{"formula": "monoclinic AsMoO4", "sg": "P2_1/c", "case": "gap: HSE06, wavelength: 490, thickness: 500", "xc": "r2SCAN+U with independent particles and HSE06's gap, at long wavelengths", "long-wavelength refractive index (IPA)": 2.21, "IPA birefringence Δn(0) in the static limit": 0.121}